Simulation summary

Crystal, Space group, System, Method, Remark, Result, measured
Nb4Pd3P8, P-4m2, at 12 GPa, PBEsol, -, average DOS within approximately ±0.4 eV of the Fermi level 0.400 states/eV per atom, -
hexagonal intermetallic AuCoIn, "P63/mmc, no. 194", -, SevenNet-l3i5 (machine-learned potential), -, cell volume per atom 16.6 A^3/atom, -
monoclinic titanium chromium nitride (TiCrN2), "P2/m, no. 10", -, PBEsol, -, cell volume per atom 8.9 A^3/atom, -
tetragonal potassium disilicate, "I41/a, no. 88", -, PBEsol, -, ρ_calc 2.418 g/cm^3; mean nearest-neighbour (NN) spacing 1.825 Å; lattice constant a 12.38 Å; cell length c 7.689 Å; average nearest-neighbor distance at the 3-coordinate K site 2.688 Å, K2Si2O5 (orthorhombic): density = 2.46 g/cm³
tetragonal copper(II) sulfide, "P42/mmc, no. 131", "(001) biaxial strain, ε = +2%", PBEsol, -, lattice constant a 3.494 Å; cell length c 5.843 Å; ρ_calc 4.452 g/cm^3; mean nearest-neighbour (NN) spacing 2.277 Å; minimum first-shell distance around S 2.277 Å; largest S–ligand distance in the first coordination shell 2.277 Å, "unstrained CuS (hexagonal, P63/mmc): density = 4.6 g/cm³ (298 K)"
tetragonal manganese distannide, "I4/mcm, no. 140", "(100) biaxial strain, ε = -0.75%", LAK, -, average DOS within approximately ±0.2 eV of the Fermi level 0.435 states/eV per atom; spin polarisation near the Fermi level -19.11 %; largest local magnetic moment (spin contribution) 3.004 Bohr magnetons, "unstrained MnSn2 (tetragonal, I4/mcm): ordered moment = 2.3 μB (for Mn, neutron diffraction)"
orthorhombic indium gallium phosphide (In2GaP3), "Imm2, no. 44", +1.5% strain applied along the [100] axis, PBE+SOC, -, electron effective mass m* 0.08 mₑ, -
InGaAl2Se6, R3, -1.2% biaxial strain in the (0001) plane, PBE, -, cell volume per atom 22.4 A^3/atom, -
orthorhombic ordered Co2Hf0.5Zr0.5Si2, "Cmmm, no. 65", "(001) biaxial strain, ε = -1.5%", PBEsol, -, lattice constant a 5.150 Å; lattice parameter b 9.409 Å; cell length c 5.280 Å; ρ_calc 8.020 g/cm^3; mean nearest-neighbour (NN) spacing 2.326 Å; minimum first-shell distance around Co 2.202 Å, -
PdSi, F-43m, at 12 GPa, PBE, without LO-TO splitting, highest phonon wavenumber at q = 0 (without LO–TO splitting) 382 cm⁻¹, -
trigonal calcium phosphide, "P-3m1, no. 164", -, PBEsol+D3(BJ), doubtful: it includes the strain energy of another functional's geometry, formation energy per atom -1.15 eV/atom, Ca3P2 (phase not stated): formation enthalpy = -120.5 kcal/mol
rhombohedral cesium lead chloride, "R3m, no. 160", -, SevenNet-l3i5 (machine-learned potential), -, lowest ω_opt(Γ) (< 0 if imaginary) 21.44 cm⁻¹, -
cubic sodium iodide, "Fm-3m, no. 225", at 2 GPa, r2SCAN, -, lattice constant a 6.251 Å; ρ_calc 4.076 g/cm^3; mean nearest-neighbour (NN) spacing 3.126 Å; minimum first-shell distance around Na 3.126 Å; largest Na–ligand distance in the first coordination shell 3.126 Å; relative volume variation -8.800 %, "NaI (Fm-3m) at ambient pressure: a = 6.47 Å, density = 3.67 g/cm³ (nominal density)"
Hf2GeSiO8, I-4m2, +4.5% shear strain between [110] and [001], PBEsol, -, calculated smallest direct gap 4.733 eV, -
B2 CoHf, -, -, PBEsol, not the ground state; without LO-TO splitting, highest phonon wavenumber at q = 0 (without LO–TO splitting) 172 cm⁻¹, -
orthorhombic ordered Mg0.75Zn0.25S, "Cmmm, no. 65", -, PBE+D3, -, lowest ω_opt(Γ) (< 0 if imaginary) 88.48 cm⁻¹, -
tetragonal ordered InAs0.5Sb0.5, "P-4m2, no. 115", -, PBE+D3, -, lowest ω_opt(Γ) (< 0 if imaginary) 41.43 cm⁻¹, -
rhombohedral intermetallic Ru2Co2Ni, "R3m, no. 160", -, SevenNet-l3i5 (machine-learned potential), without LO-TO splitting, highest phonon wavenumber at q = 0 (without LO–TO splitting) 293 cm⁻¹, -
rhombohedral ordered Sn0.8Ge0.2S0.2Te0.8, "R3m, no. 160", -, SevenNet-0 (machine-learned potential), -, cell volume per atom 30.8 A^3/atom, -
hexagonal tantalum germanide (Ta5Ge3), "P63/mcm, no. 193", -, PET-OMat-S (machine-learned potential), -, cell volume per atom 16.9 A^3/atom, -
3R-cuprous chromite, -, -, PBE, -, calculated electronic band gap 1.06 eV, band gap = 3.2 eV
monoclinic magnesium zinc oxide (Mg5Zn2O7), "C2/m, no. 12", +1.5% strain applied along the [010] axis, PBEsol, -, "orientationally averaged effective hole mass (harmonic average) 2.147 mₑ; E_strained − E_unstrained 1.355 meV/atom; σ (uniaxial, tension positive) 2.985 GPa", -
wurtzite BeO, P63mc, -, SevenNet-0 (machine-learned potential), -, formation energy per atom -2.77 eV/atom, "formation enthalpy = -3.166 eV/atom (hexagonal, 293 K)"
trigonal K3Cl2Br, "P-3m1, no. 164", -, PBE0, -, calculated electronic band gap 6.57 eV, -
hexagonal AlBN2, "P-6m2, no. 187", -, MACE-MPA-0 (machine-learned potential), doubtful: it includes the strain energy of another functional's geometry, formation energy per atom -0.43 eV/atom, -
triclinic copper lead fluoride (CuPbF6), "P-1, no. 2", -, HSEsol, -, largest local magnetic moment (spin contribution) 0.849 Bohr magnetons, -
trigonal tungsten molybdenum nitride (WMo2N3), "P-3m1, no. 164", -, PBE, -, average DOS within approximately ±0.4 eV of the Fermi level 0.459 states/eV per atom, -
trigonal Ge2Y2Te5, "P-3m1, no. 164", -1% strain applied along the [1-100] axis, LDA, -, electron effective mass m* 0.68 mₑ, -
GeGaSbS4, I-4m2, -, PET-MAD-S 1.6 (machine-learned potential), without LO-TO splitting, highest phonon wavenumber at q = 0 (without LO–TO splitting) 290 cm⁻¹, -
Co2Au3In3, P3m1, +1.5% uniaxial strain along [0001], rVV10, -, average lateral strain -0.790 %, -
orthorhombic tungsten molybdenum oxide (W2MoO9), "Cmmm, no. 65", "(100) biaxial strain, ε = -3%", HSE06@PBE, -, calculated smallest direct gap 2.544 eV, -
ScAsSe2Te, -, two-dimensional crystal, HSE06, "doubtful: the step to a band edge, which was taken from another method's bands, may not hold here", calculated electronic band gap 1.86 eV, -